Simulation summary

AgNaS₂Se₂Tl₂ [No. 5] by PBEsol => Voigt–Reuss–Hill shear modulus 9.74 GPa, E_VRH 26.90 GPa, maximum phonon frequency at Γ (simulation cell) 269.7 cm⁻¹, Poisson's ratio ν_H in the Hill approximation 0.381, longitudinal acoustic velocity (polycrystalline average) 2.983 km/s, polycrystalline transverse sound velocity 1.310 km/s
Cu2GaAlSe4 [I-42m] by vdW-DF-cx => Voigt–Reuss–Hill shear modulus 22.91 GPa, E_VRH 61.83 GPa, second-order elastic constant C11 88.14 GPa, second-order elastic constant C12 61.16 GPa, second-order elastic constant C13 57.57 GPa